Sn₂Si₃Ge₃ (Pm); DFT-PBEsol; longitudinal speed of sound in a polycrystal 5.169 km/s; transverse speed of sound in a polycrystal 3.024 km/s; elastic Debye temperature 344.9 K
Ba₃Ca (Fm-3m); PET-OMAD-S (machine-learned potential); longitudinal speed of sound in a polycrystal 2.150 km/s; transverse speed of sound in a polycrystal 1.201 km/s; elastic Debye temperature 106.1 K
AuNi₄Hf (F-43m); MACE-MPA-0 (machine-learned potential); longitudinal speed of sound in a polycrystal 4.986 km/s; transverse speed of sound in a polycrystal 2.610 km/s; elastic Debye temperature 366.5 K
Sc₆Si₂GeSe₃ (C2/m); DFT-PBEsol; longitudinal speed of sound in a polycrystal 5.643 km/s; transverse speed of sound in a polycrystal 3.148 km/s; elastic Debye temperature 385.3 K
Pd₂Ni₄Mg₃Sb₃ (Imm2); DFT-PBEsol; longitudinal speed of sound in a polycrystal 4.512 km/s; transverse speed of sound in a polycrystal 2.046 km/s; elastic Debye temperature 277.6 K
Al₂B₄AsP₃Sb₂ (Cm); PET-OMat-S (machine-learned potential); longitudinal speed of sound in a polycrystal 6.765 km/s; transverse speed of sound in a polycrystal 4.029 km/s; elastic Debye temperature 512.5 K
Au₄MnZr (C2/m); DFT-HSE06; longitudinal speed of sound in a polycrystal 3.711 km/s; transverse speed of sound in a polycrystal 1.817 km/s; elastic Debye temperature 231.6 K
Sc3BSn (Pm-3m); DFT-PBEsol; longitudinal speed of sound in a polycrystal 6.433 km/s; transverse speed of sound in a polycrystal 4.030 km/s; elastic Debye temperature 490.7 K
Li₂HF (C2/m); DFT (LDA); longitudinal speed of sound in a polycrystal 8.387 km/s; transverse speed of sound in a polycrystal 5.298 km/s; elastic Debye temperature 876.1 K
SrCaCu2 (Fm-3m); PET-MAD-S 1.6 (machine-learned potential); longitudinal speed of sound in a polycrystal 3.713 km/s; transverse speed of sound in a polycrystal 2.025 km/s; elastic Debye temperature 232.4 K
Al₄GaP₂N₃ (C2); SevenNet-l3i5 (machine-learned potential); longitudinal speed of sound in a polycrystal 7.066 km/s; transverse speed of sound in a polycrystal 3.776 km/s; elastic Debye temperature 522.5 K
Ag₃CuAu₄Sc₄ (I4mm); DFT-PBEsol; longitudinal speed of sound in a polycrystal 4.146 km/s; transverse speed of sound in a polycrystal 2.066 km/s; elastic Debye temperature 265.8 K
AlAgScLi (F-43m); DFT (LDA); longitudinal speed of sound in a polycrystal 5.874 km/s; transverse speed of sound in a polycrystal 3.459 km/s; elastic Debye temperature 453.7 K
Mg4SnSiO8 (F-43m); PET-OMAD-S (machine-learned potential); longitudinal speed of sound in a polycrystal 7.831 km/s; transverse speed of sound in a polycrystal 4.236 km/s; elastic Debye temperature 643.9 K
PbCoFe₂ (F-43m); PET-OMat-S (machine-learned potential); longitudinal speed of sound in a polycrystal 3.981 km/s; transverse speed of sound in a polycrystal 2.015 km/s; elastic Debye temperature 277.9 K
Ta2Nb3WC4 (Pm); DFT-r2SCAN; longitudinal speed of sound in a polycrystal 6.403 km/s; transverse speed of sound in a polycrystal 3.525 km/s; elastic Debye temperature 502.4 K
Ca₃PCl₃ (Pm-3m); PET-OMAD-S (machine-learned potential); longitudinal speed of sound in a polycrystal 5.914 km/s; transverse speed of sound in a polycrystal 3.533 km/s; elastic Debye temperature 396.1 K
Y2Si3 (Imm2); DFT-PBEsol; longitudinal speed of sound in a polycrystal 5.707 km/s; transverse speed of sound in a polycrystal 3.077 km/s; elastic Debye temperature 372.4 K
Zn₂Pd₃CdMg₂ (Immm); DFT-PBEsol; longitudinal speed of sound in a polycrystal 4.610 km/s; transverse speed of sound in a polycrystal 2.378 km/s; elastic Debye temperature 318.9 K
half-Heusler ZnLiP; PET-OMat-S+D3(BJ) (machine-learned potential); longitudinal speed of sound in a polycrystal 6.424 km/s; transverse speed of sound in a polycrystal 4.061 km/s; elastic Debye temperature 540.0 K
AuGaSeS (C2); DFT-PBEsol; longitudinal speed of sound in a polycrystal 2.652 km/s; transverse speed of sound in a polycrystal 1.254 km/s; elastic Debye temperature 144.9 K
TaSi (P213); PET-OMAD-S (machine-learned potential); longitudinal speed of sound in a polycrystal 5.245 km/s; transverse speed of sound in a polycrystal 2.831 km/s; elastic Debye temperature 376.7 K
OsNbLiSi (F-43m); SevenNet-l3i5+D3(BJ) (machine-learned potential); longitudinal speed of sound in a polycrystal 6.583 km/s; transverse speed of sound in a polycrystal 1.543 km/s; elastic Debye temperature 218.5 K
Zn₄Pd₂La₃Ca (C2); DFT-r2SCAN; longitudinal speed of sound in a polycrystal 3.727 km/s; transverse speed of sound in a polycrystal 1.894 km/s; elastic Debye temperature 223.2 K